crystal, symmetry, system, functional, remark, result
alpha-quartz SiO2, P3221, "vacancy of O next to interstitial H, charge -1, C1 symmetry, local vibrational mode: the highest of 2, mainly a stretch of Si-H", r2SCAN, -, isotope shift of the harmonic wavenumber (D in place of the defect's H) -557.3 cm-1; harmonic H/D wavenumber ratio (D in place of the defect's H) 1.392; isotope shift of the harmonic wavenumber (³⁰Si in place of ²⁸Si at a Si 1.53 Å from the defect's H) -1.5 cm-1
diamond cubic Si, -, "nearest-neighbor C_i–Sb_Si pair, charge +1, Cs symmetry, local vibrational mode: the highest of 3", r2SCAN, -, isotope shift of the harmonic wavenumber (¹³C in place of ¹²C at the defect's C) -31.2 cm-1; isotope shift of the harmonic wavenumber (³⁰Si in place of ²⁸Si at a Si 1.77 Å from the defect's C) -3.7 cm-1
monoclinic HfO2, -, "nearest-neighbor Sr_Hf–C_O pair, charge +4, at a 3-fold site of O, C1 symmetry, local vibrational mode: the 2nd highest of 4", r2SCAN, "its lab check passed, but had no case like this", isotope shift of the harmonic wavenumber (¹³C in place of ¹²C at the defect's C) -39.8 cm-1
α-Al2O3, R-3c, "C on O's site next to Ca on Al's site, charge +1, C1 symmetry, local vibrational mode: the 2nd highest of 2", r2SCAN, "its lab check passed, but had no case like this", isotope shift of the harmonic wavenumber (¹³C in place of ¹²C at the defect's C) -18.1 cm-1; isotope shift of the harmonic wavenumber (¹⁸O in place of ¹⁶O at an O 1.50 Å from the defect's C) -11.7 cm-1
4H-SiC, -, "nearest-neighbor C_i–Al_Si pair, 4H polytype, charge +1, Cs symmetry, local vibrational mode: the only one, mainly a stretch of C-C", r2SCAN, -, isotope shift of the harmonic wavenumber (¹³C in place of ¹²C at the defect's C) -35.7 cm-1; isotope shift of the harmonic wavenumber (¹³C in place of ¹²C at a C 1.25 Å from the defect's C) -35.1 cm-1